Ba2SiO2S2 [P2_1/m], Cl_S (5-fold site), sublattice concentration 1/8; PBEsol+D3(BJ); net spin moment of the cell 1 μB; largest spin moment on one atom 0.482 μB
BaSrW2O8 (100) [I-4m2], film thickness 3.9 Å; vdW-DF3-opt1; electron affinity 2.64 eV
BaGaSnSb3 [P2_1/m]; DFT-PBEsol; shortest distance between two atoms 2.709 Å
CdAt2 [R-3m], sheet, 3 layers; LAK; electron affinity 3.96 eV
LiTiSi2O6 pyroxene (001), film thickness 5.0 Å; DFT-HSE06; electron affinity 4.17 eV
bismuth oxyselenide (001) [C2/c], film thickness 8.6 Å; DFT-HSE06; surface energy 0.33 J/m²
Ti3VC2N2 [Cm]; MACE-MPA-0 (machine-learned potential); energy of formation -1.23 eV per atom
ordered Sr0.5Ca0.5Bi3 [P4/mmm]; DFT-r2SCAN; density of states within about 0.4 eV of the Fermi level 0.517 states/eV per atom
ordered In0.8Ga0.2P [I-4]; DFT-PBEsol; energy of formation -0.24 eV per atom
NaAg2Cl3 (100) [I4/mmm], film thickness 3.9 Å; DFT-r2SCAN; surface energy 0.34 J/m²
magnesia [Ibam], N_O (site 1 of 3), sublattice concentration 1/24; DFT-r2SCAN; lattice constant a 6.102 Å; lattice constant b 21.40 Å; lattice constant c 4.180 Å; mean distance from the doped site to its 5 nearest neighbours 2.087 Å; change in volume per atom 0.650 %
Al2BP2As [P3m1]; DFT-PBEsol; transverse speed of sound in a polycrystal 4.221 km/s; elastic Debye temperature 530.8 K